| Crystal | Symmetry | System | Functional | Remark | Result |
|---|---|---|---|---|---|
| Zn<sub>5</sub>CdS<sub>5</sub>Se | P3m1, No. 156 | - | SCAN | - | hole mass (harmonic mean over directions) 0.457 m_e |
| InAlY<sub>2</sub>N<sub>4</sub> | I-4m2, No. 119 | - | MS2 | - | hole mass (harmonic mean over directions) 0.790 m_e |
| BiSbSe<sub>3</sub> | Cc, No. 9 | - | DFT (PBE) | - | hole mass (harmonic mean over directions) 0.681 m_e |
| MgCdS2 | R-3m | +0.75% biaxial strain in the (0001) plane | TASK | doubtful | hole mass (harmonic mean over directions) 0.721 m_e |
| ordered W<sub>0.25</sub>Mo<sub>0.75</sub>S<sub>2</sub> | Imm2, No. 44 | under biaxial strain of -2% in the (010) plane | PBE+D3(BJ) | - | hole mass (harmonic mean over directions) 0.793 m_e; energy relative to the unstrained cell 13.42 meV/atom; mean in-plane stress, positive in tension -6.207 GPa |
| ordered Cd<sub>0.75</sub>Zn<sub>0.25</sub>Te | Cm, No. 8 | under biaxial strain of +1.5% in the (001) plane | r2SCAN meta-GGA | - | hole mass (harmonic mean over directions) 0.271 m_e; energy relative to the unstrained cell 2.548 meV/atom; mean in-plane stress, positive in tension 0.870 GPa |
| ordered KCl<sub>0.5</sub>Br<sub>0.5</sub> | C2/m, No. 12 | shear strain of +6.75% between the [100] and [010] directions | r2SCAN meta-GGA | - | hole mass (harmonic mean over directions) 1.708 m_e; energy relative to the unstrained cell 7.911 meV/atom; shear stress 1.122 GPa |
| SnPbS<sub>2</sub> | - | two-dimensional crystal, in-plane strain: +1.5%, biaxial | RPBE | - | hole mass (harmonic mean over directions) 0.475 m_e |
| Li<sub>2</sub>PNbS<sub>6</sub> | R3, No. 146 | - | PBE+D3(BJ) | doubtful | hole mass (harmonic mean over directions) 1.033 m_e |
| CsCu2Cl3 | Cmcm | - | DFT (PBEsol) | - | hole mass (harmonic mean over directions) 3.089 m_e |
| ScH<sub>2</sub>F | P4/mmm, No. 123 | - | SCAN | - | hole mass (harmonic mean over directions) 0.676 m_e |
| SnZrO<sub>4</sub> | C2, No. 5 | - | DFT (PBEsol) | doubtful | hole mass (harmonic mean over directions) 3.346 m_e |
| PbCl<sub>2</sub> | - | two-dimensional crystal | r2SCAN meta-GGA | - | hole mass (harmonic mean over directions) 1.797 m_e; mean in-plane Young's modulus of the sheet 17.24 N/m |
| GeSi9 | Cm | -2% uniaxial strain along [010] | DFT (PBEsol) | doubtful: the gap is so narrow that the bands may be inverted | hole mass (harmonic mean over directions) 0.210 m_e |
| ZnCdMg<sub>2</sub>O<sub>4</sub> | R3m, No. 160 | - | DFT (PBE) | - | hole mass (harmonic mean over directions) 1.154 m_e |
| Mo<sub>3</sub>WS<sub>3</sub>Te<sub>5</sub> | Pm, No. 6 | under biaxial strain of -1.6% in the (001) plane | r2SCAN meta-GGA | - | hole mass (harmonic mean over directions) 1.719 m_e |
| Ti<sub>2</sub>CaSrO<sub>6</sub> | P4/mmm, No. 123 | at the lattice parameters of BaCaTi<sub>2</sub>O<sub>6</sub> | optB86b-vdW | doubtful | hole mass (harmonic mean over directions) 1.193 m_e |
| SnF<sub>4</sub> | I4/mmm, No. 139 | - | r2SCAN+D3(BJ) | - | hole mass (harmonic mean over directions) 3.072 m_e |
| Rb2TaNbO6 | Pmm2 | at 10 GPa | r2SCAN meta-GGA | doubtful | hole mass (harmonic mean over directions) 1.401 m_e |
| TiHfSr<sub>2</sub>O<sub>6</sub> | Amm2, No. 38 | under uniaxial strain of -4.5% in the [010] direction | DFT (PBEsol) | doubtful | hole mass (harmonic mean over directions) 1.443 m_e; energy relative to the unstrained cell 20.90 meV/atom |
| NbAlBa<sub>2</sub>O<sub>6</sub> | P4/mmm, No. 123 | - | DFT-LDA | doubtful | hole mass (harmonic mean over directions) 1.373 m_e |
| Ti<sub>3</sub>SiC<sub>4</sub> | P-43m, No. 215 | - | DFT (PBE) | - | hole mass (harmonic mean over directions) 1.315 m_e |
| Zn<sub>2</sub>MgTe<sub>3</sub> | P3m1, No. 156 | - | rSCAN | - | hole mass (harmonic mean over directions) 0.284 m_e |
| Ti<sub>3</sub>La<sub>2</sub>Na<sub>2</sub>O<sub>10</sub> | I4/mmm, No. 139 | under 8 GPa | r2SCAN meta-GGA | doubtful | hole mass (harmonic mean over directions) 1.417 m_e |